r2SCAN+SOC predicts that neutral H in an interstitial position (H(i)) in Sr3PdGa3 [P-1] (28-site supercell, all Δμ = 0 relative to the elemental phases) (remark: doubtful: it includes the strain energy of another functional's geometry) has an E_f of -0.4 eV.
DFT-r2SCAN gives HfTa4C2N2 [C2/m] an enthalpy of formation of -1.0 eV atom⁻¹.